[HSE06 (partly with r2SCAN force constants) + T-matrix] 4H-carborundum, vanadium on the Si site, 4H, Si(k) site, charge state -1, 2 unpaired electrons (remark: not checked against measurements; the defect's scattering is probably a little low; a weak resonance can come from the cell's size; leaves out scattering by the defect's spin or reorientation; from a small supercell, whose images affect the defect strongly): phonon frequency at the scattering resonance = 5.3 THz